According to r2SCAN, the (303̄2) facet of Co₃Be₄B₂ (space group P6̄2m) (NM calculation) has a surface energy σ of 2.33 J/m^2. According to r2SCAN, the (001) facet of ZnPdIn₂Te₄ (space group I4̄2m) has a surface energy σ of 0.26 J/m^2. According to r²SCAN+rVV10, the (103) facet of LiBe₂InTe₄ (space group I4̄) has a surface energy σ of 0.54 J/m^2. At the r2SCAN level, the (112) facet of Ti₃TaO₈ (space group P4̄m2) shows a surface energy σ of 1.09 J/m^2. At the r²SCAN+rVV10 level, the (101) facet of CsZnInAs₂ (space group C2/m) shows a surface energy σ of 0.46 J/m^2. At the r2SCAN level, the (100) facet of cotunnite-type CaF₂ shows a surface energy σ of 0.74 J/m^2. In experiments on CaF2 (fluorite, Fm-3m), the surface energy is 0.45 J/m² (controlled cleavage). According to r2SCAN, the (101̄) facet of Ag₂Zn₂ThSiO₄(AsO₄)₂ (space group C2/c) has a surface energy σ of 0.60 J/m^2. According to PBEsol, the (130) facet of anti-post-perovskite V₃PN has a surface energy σ of 1.43 J/m^2. According to r2SCAN, the (110) surface of V2Mn5Co2Al3 (space group Immm) has a surface energy σ of 2.19 J/m^2. According to r2SCAN, the (110) facet of ScHfPt₆ (space group Fm3̄m) has a surface energy σ of 2.34 J/m^2. At the PBEsol level, the (301) facet of Hf₂ReB₂ (space group P4/mbm) shows a surface energy σ of 3.47 J/m^2. At the r2SCAN level, the (11-1) surface of HfSnO4 (space group P2/c) shows a surface energy σ of 1.47 J/m^2. According to r2SCAN, the (131) surface of Sc6O5 (space group C2/m) has a surface energy σ of 1.07 J/m^2. At the r²SCAN+rVV10 level, the (110) facet of NaAlTe₂ (space group I4̄2d) shows a surface energy σ of 0.42 J/m^2. According to r²SCAN+rVV10, the (130) facet of PtTe₄ (space group P4/m) (remark: perhaps lowered by a distortion) has a surface energy σ of 0.30 J/m^2. At the r2SCAN level, the (0001) facet of Sr₂Te₇O₁₆ (space group P3) (remark: perhaps lowered by a distortion) shows a surface energy σ of 0.65 J/m^2. According to LDA, the (110) facet of ErHg₂Cd (space group Fm3̄m) has a surface energy σ of 1.02 J/m^2. At the r2SCAN level, the (001) facet of BaAgCuSiTe₄ (space group I4̄) shows a surface energy σ of 0.25 J/m^2. At the r2SCAN level, the (110) facet of TaBP₂O₉ (space group I4̄c2) shows a surface energy σ of 1.24 J/m^2. According to r2SCAN, the (102) surface of Pt5AsSe3 (space group Pc) has a surface energy σ of 0.97 J/m^2. According to r²SCAN+rVV10, the (201̄) facet of Pb₅Bi₂Te₈ (space group C2/m) has a surface energy σ of 0.35 J/m^2. At the r²SCAN+rVV10 level, the (01-12) surface of Pt4Ge3As2Te3 (space group R3) shows a surface energy σ of 1.31 J/m^2. According to r2SCAN, the (21̄1̄2) facet of Mn₆Sc₂S₉ (space group P3̄1m) has a surface energy σ of 0.45 J/m^2. According to r²SCAN+rVV10, the (112̄0) facet of BaGeF₆ (space group R3̄m) has a surface energy σ of 0.42 J/m^2. According to r²SCAN+U, the (101) facet of Ba₂CaWO₆ (space group I4/m) has a surface energy σ of 1.17 J/m^2. At the r2SCAN level, the (011̄2) facet of Co₃PtSi₄ (space group R3) (NM calculation) shows a surface energy σ of 1.28 J/m^2. According to r²SCAN+rVV10, the (110) surface of GeAs4Se8 (space group F-43m) (remark: perhaps lowered by a distortion) has a surface energy σ of 0.26 J/m^2. At the r2SCAN level, the (0001) facet of CaLaSiI₃ (space group P3̄m1) shows a surface energy σ of 0.02 J/m^2. According to r²SCAN+rVV10, the (001) surface of YBeSi2 (space group Cmcm) has a surface energy σ of 0.91 J/m^2. According to PBEsol, the (10-12) surface of DyNbB4 (space group P6/mmm) has a surface energy σ of 2.76 J/m^2. According to r2SCAN, the (112̄1) facet of Mn₃Co₃GeSiP (space group P6̄) has a surface energy σ of 1.58 J/m^2. At the r2SCAN level, the (301) facet of Cu₄AlS₅ (space group I4̄) shows a surface energy σ of 0.63 J/m^2.